Simulation summary

formula; symmetry; theory; result
CaMg3Ga2; Immm, no. 71; r²SCAN; ρλ product along the least favorable axis 31.0 ×10⁻¹⁶ Ω m²
YIrAl4Si2; P4/mmm, no. 123; r²SCAN; "intraband plasma frequency 3.93 eV; rms electron group velocity at EF 6.22 ×10⁵ m/s; bulk resistivity × electron mean free path 21.3 ×10⁻¹⁶ Ω m²; lowest Drude plasma frequency 3.21 eV; largest principal plasma frequency 4.24 eV; ρ × λ (best axis) 18.8 ×10⁻¹⁶ Ω m²"
HoNi4Au; F-43m, no. 216; r²SCAN; "electric field gradient Vzz at Ho 0.00 ×10²¹ V/m²; electric field gradient Vzz at Ni 0.26 ×10²¹ V/m²; electric field gradient asymmetry η at the nickel nucleus 0.00; Ni quadrupolar coupling magnitude 1.01 MHz; highest pure quadrupole resonance frequency of nickel 0.503 MHz; electric field gradient Vzz at Au 0.00 ×10²¹ V/m²"
Sr7Al13; P-3m1, no. 164; r²SCAN; "shortest Al–Al bond length 2.70 Å; shortest Sr–Al bond length 3.32 Å"
CeHBr2; R3m, no. 160; r2SCAN+rVV10; crystal density 5.07 g cm⁻³
La4ZnTe3; Cmmm, no. 65; r2SCAN+rVV10; ρλ product along the least favorable axis 52.8 ×10⁻¹⁶ Ω m²
PdCuZnIn; F-43m; r²SCAN; "Re(ε) at 633 nm -7.4; imaginary part of the dielectric function at 633 nm 1.5"
Mn5Co6As; Immm, no. 71; r²SCAN; "mean Bader charge on manganese atoms 0.51 e; mean Bader charge on cobalt atoms -0.36 e; mean Bader charge on arsenic atoms -0.41 e"